delafossite CuYO2(11-20) (R-3m), film thickness 5.3 Å
functional: revPBE
VBM depth below vacuum: 3.28 eV

HfSnS4 (Imma), (110) surface, 10.2 Å film
functional: DFT (PBE)
VBM depth below vacuum: 6.32 eV

GaAs (gallium arsenide), (110) face, film thickness 10.2 Å
functional: DFT-LDA
VBM depth below vacuum: 4.98 eV
measured: ionisation energy 5.49 eV ((110) face, photothreshold)

layered alpha-lithium aluminate(11-20), film thickness 7.1 Å
functional: HSE06@PBE
VBM depth below vacuum: 7.00 eV

SnPb2S2Se(11-20) (P3m1), film thickness 6.4 Å
functional: HSEsol
VBM depth below vacuum: 4.73 eV

GaTe (gallium telluride), freestanding sheet
functional: DFT (PBE)
VBM depth below vacuum: 5.31 eV

rock-salt barium sulfide(110) (Fm-3m), film thickness 6.8 Å
functional: DFT (PBE)
VBM depth below vacuum: 3.47 eV
measured: BaS (cubic, Fm-3m): ionisation energy 4.9 eV (298 K, photoelectric threshold)

ordered Mg0.25Zn0.75S(100) (Pmn21), film thickness 9.6 Å
functional: HSE06@PBE
VBM depth below vacuum: 6.95 eV

chalcopyrite zinc germanium phosphide(110), film thickness 9.7 Å
functional: hybrid DFT (HSE06)
VBM depth below vacuum: 5.80 eV

ordered W0.5Mo0.5S2, neutral W_Mo in a sheet, cell size N_atoms = 36
functional: DFT (r2SCAN)
VBM depth below vacuum: 6.00 eV

Al2GaAs2P(11-20) (P3m1), film thickness 4.0 Å
functional: HSE06@PBE
VBM depth below vacuum: 6.07 eV

ordered Hf0.5Zr0.5O2(110) (I41/a), film thickness 3.6 Å
functional: RPBE
VBM depth below vacuum: 5.93 eV